Calculated properties

According to r²SCAN, an O atom (neighbours Ga at 1.97 Å (which has 5 O), Zn at 2.01 Å (4 O), In at 2.06 Å (5 O), In at 2.27 Å (6 O); 3.12 Å from the defect) at interstitial H (charge -1; as H on metal; nearest metals Ga at 1.8 Å, In at 2.0 Å, Zn at 2.4 Å, In at 2.5 Å and Ga at 2.8 Å) in amorphous In-Ga-Zn oxide (In:Ga:Zn = 3:2:1) (remark: such values missed their lab check; a learned potential made the glass; usually not the lowest form at this charge; includes a lasting rearrangement of the glass) has an oxygen-17 quadrupolar coupling C_Q of -2.86 MHz and an EFG tensor asymmetry of 0.74.
At the LAK on r2SCAN geometries level, an O atom (bonded to 1 In, 1 Ga and 1 Zn at 1.88 to 2.07 Å) in a-InGaZnO$_4$ obtained at a quenching rate of 270 K ps⁻¹ (quenched sample no. 2, free of defects) (remark: such values missed their lab check; a learned potential made the glass) shows an oxygen-17 quadrupolar coupling C_Q of 3.94 MHz.
At the LAK on r2SCAN geometries level, an O atom (bonded to 2 In and 2 Zn; 3.49 Å from the defect) at an O vacancy (charge 0; the missing O was bonded to 3 In and 1 Zn; nearest metals In at 1.8 Å, Zn at 1.8 Å, In at 2.5 Å, In at 3.1 Å and Zn at 3.6 Å) in amorphous indium gallium zinc oxide with an atomic ratio of In:Ga:Zn = 4:2:3 (remark: such values missed their lab check; a learned potential made the glass) shows an oxygen-17 quadrupolar coupling C_Q of -2.26 MHz.
According to LAK on r2SCAN geometries, an O atom (neighbours In at 2.08 Å (which has 5 O), In at 2.14 Å (5 O), In at 2.20 Å (6 O); 2.54 Å from the defect) at interstitial H (charge -1; as H on metal; nearest metals In at 1.9 Å, In at 1.9 Å, In at 2.4 Å, Zn at 2.7 Å and In at 3.0 Å) in amorphous indium gallium zinc oxide with an atomic ratio of In:Ga:Zn = 10:1:1 (remark: such values missed their lab check; a learned potential made the glass; usually not the lowest form at this charge) has an oxygen-17 quadrupolar coupling C_Q of 4.67 MHz and an EFG tensor asymmetry of 0.07.
According to LAK on r2SCAN geometries, an O atom (bonded to 3 In and 1 Ga; 3.32 Å from the defect) at an O vacancy (charge +2; the missing O was bonded to 3 In; nearest metals In at 2.6 Å, In at 2.6 Å, In at 2.7 Å, In at 3.1 Å and In at 3.5 Å) in amorphous indium gallium zinc oxide with an atomic ratio of In:Ga:Zn = 3:1:1 (remark: such values missed their lab check; a learned potential made the glass) has an oxygen-17 quadrupolar coupling C_Q of -1.48 MHz.
According to LAK on r2SCAN geometries, an O atom (bonded to 3 Ga; 2.92 Å from the defect) at an O vacancy (charge +2; the missing O was bonded to 3 Ga; nearest metals Ga at 2.0 Å, Ga at 2.1 Å, Ga at 2.2 Å, Zn at 2.7 Å and Zn at 3.1 Å) in amorphous indium gallium zinc oxide with an atomic ratio of In:Ga:Zn = 1:2:1 (remark: such values missed their lab check; a learned potential made the glass) has an oxygen-17 quadrupolar coupling C_Q of 5.54 MHz.
According to r²SCAN, an O atom (bonded to 3 In and 1 Zn; 2.87 Å from the defect) at interstitial H (charge -1; as a hydroxyl; nearest metals In at 2.6 Å, In at 2.6 Å, Ga at 2.6 Å, In at 3.0 Å and In at 3.1 Å) in amorphous indium gallium zinc oxide with an atomic ratio of In:Ga:Zn = 2:1:1 (remark: such values missed their lab check; a learned potential made the glass; it may ionize in a larger cell; metals trap two of the electrons, and in HSE06 such forms are almost never as stable as charge +1; includes a lasting rearrangement of the glass) has an oxygen-17 quadrupolar coupling C_Q of -1.05 MHz and an EFG tensor asymmetry of 0.19.
At the LAK on r2SCAN geometries level, an O atom (bonded to 1 In and 2 Ga; 3.96 Å from the defect) at interstitial H (charge +1; as a hydroxyl; nearest metals Ga at 2.4 Å, In at 2.6 Å, Ga at 2.9 Å, In at 3.0 Å and In at 3.2 Å) in amorphous InGaO_x (In/Ga = 1/1) (remark: such values missed their lab check; a learned potential made the glass) shows an oxygen-17 quadrupolar coupling C_Q of 4.59 MHz.
According to r2SCAN with semicore states, an O atom (bonded to 2 In and 1 Ga at 1.85 to 2.13 Å) in amorphous InGaO_x (In/Ga = 3/1) (quenched sample no. 3, free of defects) (remark: such values missed their lab check; a learned potential made the glass) has an oxygen-17 quadrupolar coupling C_Q of 3.80 MHz.
According to HSE06 on r2SCAN geometries, an O atom (bonded to 2 In and 1 Ga; 2.73 Å from the defect) at interstitial H (charge -1; as H on metal; nearest metals Zn at 1.7 Å, Ga at 1.8 Å, In at 2.6 Å, Ga at 3.2 Å and Zn at 3.2 Å) in amorphous indium gallium zinc oxide with an atomic ratio of In:Ga:Zn = 3:1:2 (remark: such values missed their lab check; a learned potential made the glass; usually not the lowest form at this charge) has an oxygen-17 quadrupolar coupling C_Q of 3.50 MHz.
According to LAK on r2SCAN geometries, an O atom (bonded to 2 In and 1 Ga at 1.83 to 2.11 Å) in amorphous InGaO_x (In/Ga = 2/1) (quenched sample no. 1, free of defects) (remark: such values missed their lab check; a learned potential made the glass) has an oxygen-17 quadrupolar coupling C_Q of 4.98 MHz.
At the r2SCAN with semicore states level, an O atom (bonded to 3 In and 1 Zn at 1.94 to 2.47 Å) in amorphous indium gallium zinc oxide with an atomic ratio of In:Ga:Zn = 2:1:3 (quenched sample no. 2, free of defects) (remark: such values missed their lab check; a learned potential made the glass) shows an oxygen-17 quadrupolar coupling C_Q of 2.94 MHz.
At the HSE06 on r2SCAN geometries level, an O atom (bonded to 2 In, 1 Ga and 1 Zn; 3.69 Å from the defect) at an O vacancy holding one H (charge +1; as H on metal; the missing O was bonded to 2 In and 1 Ga; nearest metals Ga at 1.7 Å, In at 2.1 Å, In at 3.3 Å, In at 3.5 Å and Ga at 3.6 Å) in amorphous indium gallium zinc oxide with an atomic ratio of In:Ga:Zn = 2:3:1 (remark: such values missed their lab check; a learned potential made the glass) shows an oxygen-17 quadrupolar coupling C_Q of -2.82 MHz.
According to r²SCAN, an O atom (bonded to 2 In and 2 Zn; 2.72 Å from the defect) at an O vacancy holding two H (charge +2; as one H on metal and a hydroxyl; the missing O was bonded to 2 In and 1 Zn; nearest metals Zn at 1.9 Å, In at 2.0 Å, In at 2.3 Å, In at 3.2 Å and In at 3.4 Å) in amorphous InZnO_x (In/Zn = 1/1) (remark: such values missed their lab check; a learned potential made the glass; the sign means little, as η is near 1) has an oxygen-17 quadrupolar coupling C_Q of -0.88 MHz and an EFG tensor asymmetry of 0.97.
At the r2SCAN with semicore states level, an O atom (bonded to 3 In and 1 Zn at 2.02 to 2.17 Å) in amorphous In-Ga-Zn oxide (In:Ga:Zn = 1:1:2) (defect-free, quenched sample 2) (remark: such values missed their lab check; a learned potential made the glass) shows an oxygen-17 quadrupolar coupling C_Q of -1.01 MHz.
According to r²SCAN, an O atom (bonded to 2 In and 1 Ga; 3.69 Å from the defect) at an O vacancy (charge +2; the missing O was bonded to 1 In and 3 Ga; nearest metals In at 2.0 Å, Ga at 2.2 Å, Ga at 2.4 Å, Ga at 2.8 Å and Ga at 3.3 Å) in amorphous InGaO_x (In/Ga = 1/5) (remark: such values missed their lab check; a learned potential made the glass; includes a lasting rearrangement of the glass) has an oxygen-17 quadrupolar coupling C_Q of 4.02 MHz and an EFG tensor asymmetry of 0.52.
According to LAK on r2SCAN geometries, an O atom (bonded to 4 Zn; 3.09 Å from the defect) at an O vacancy holding one H (charge +1; as H on metal; the missing O was bonded to 2 In and 2 Zn; nearest metals Zn at 2.2 Å, In at 2.2 Å, Zn at 2.6 Å, Zn at 2.6 Å and In at 2.7 Å) in amorphous indium gallium zinc oxide with an atomic ratio of In:Ga:Zn = 5:1:6 (remark: such values missed their lab check; a learned potential made the glass) has an oxygen-17 quadrupolar coupling C_Q of -2.52 MHz.
At the r²SCAN level, an O atom (bonded to 1 In and 3 Zn; 3.09 Å from the defect) at interstitial H (charge -1; as H on metal; nearest metals Zn at 1.6 Å, Zn at 1.9 Å, In at 2.7 Å, Zn at 2.9 Å and Zn at 2.9 Å) in amorphous InZnO_x (In/Zn = 1/3) (remark: such values missed their lab check; a learned potential made the glass; usually not the lowest form at this charge; includes a lasting rearrangement of the glass) shows an oxygen-17 quadrupolar coupling C_Q of 0.97 MHz and an EFG tensor asymmetry of 0.67.